DFT results

| formula | symmetry | functional | result |
|---|---|---|---|
| AsP | P3m1 | r2SCAN+rVV10 | ε$_2$^inter(3 eV) 5.4; ε$_2$^inter(5 eV) 12 |
| TiCrIrAl | F$\bar{4}$3m | r2SCAN | μ_0M_s 0.41 T; degree of spin polarisation at the Fermi energy -100 % |
| TlMnCr2O8 | C2/m | r2SCAN+U shifted to the HSE06 gap | real part of the refractive index at 589 nm with the electric field 8° off the a axis 2.17; n(589 nm) nearly ⊥ ab 2.27; index of refraction along b at a wavelength of 589 nm 2.31 |
| Sc$_4$RhPd$_2$In | R$\bar{3}$m | r2SCAN | worst-axis resistivity scaling figure of merit ρ$_0$ × λ 19.7 ×10⁻¹⁶ Ω m² |
| Zr$_2$Zn$_2$InAl | P$\bar{6}$m2 | r2SCAN | volume per atom 18 Å³ per atom |
| iridium tetrafluoride (IrF$_4$) | Fdd2 | r2SCAN | shear elastic modulus 18.6 GPa; E-modulus 48.6 GPa; Poisson ratio (ν) 0.31; theoretical density 6.96 g/cm³; bulk modulus under hydrostatic loading 33.4 GPa; universal anisotropy index A^U 2.3 |
| HgTaI$_6$ | C2/m | HSE06 | largest sphere-integrated Ta moment magnitude 0.50 μ_B |
| La2Ir4AuSn3 | P-4m2 | r2SCAN | width of the photon-energy range with hyperbolic dispersion 0.00 eV; average interband contribution to Im(ε) in the 800–2500 nm range 35 |
| C$_5$H$_5$Br$_2$N | Pca2$_1$ | r2SCAN+rVV10 | energy separation between the two highest valence bands 0.00 eV |
| SrNi$_2$Zn | R3m | r2SCAN | reflectivity (450 nm) 56 %; reflectivity (550 nm) 49 %; reflectivity (633 nm) 49 %; reflectivity (650 nm) 50 % |
| Ir3Zn8 | C2/m | r2SCAN | worst-axis resistivity scaling figure of merit ρ$_0$ × λ 21.6 ×10⁻¹⁶ Ω m² |
| C$_{12}$H$_{12}$Cl$_4$CuN$_2$ | P$\bar{1}$ | r2SCAN+rVV10 | 2p orbital population per N atom (occupied states) 3.0; occupied N 2p band center relative to the valence band maximum -6.86 eV; 1s orbital population per H atom (occupied states) 0.6; occupied H 1s band center relative to the valence band maximum -6.58 eV; 3d orbital population per Cu atom (occupied states) 9.4; occupied Cu 3d band center relative to the valence band maximum -2.13 eV |
| FeCoIrAl | F$\bar{4}$3m | r2SCAN | shear elastic modulus 100 GPa; E-modulus 261 GPa; Poisson ratio (ν) 0.30; theoretical density 10.9 g/cm³; bulk modulus under hydrostatic loading 220 GPa; universal anisotropy index A^U 1.1 |
| Rb$_2$SnSeS$_2$ | C2/m | r2SCAN+rVV10 | volume per atom 33 Å³ per atom |
| Ta$_5$Mo$_4$Au | P4/mmm | r2SCAN | reflectivity (450 nm) 50 %; reflectivity (550 nm) 55 %; reflectivity (633 nm) 59 %; reflectivity (650 nm) 60 % |
| FeRh$_4$AgGa$_2$ | P4/mmm | r2SCAN | width of the photon-energy range with hyperbolic dispersion 0.00 eV; average interband contribution to Im(ε) in the 800–2500 nm range 25 |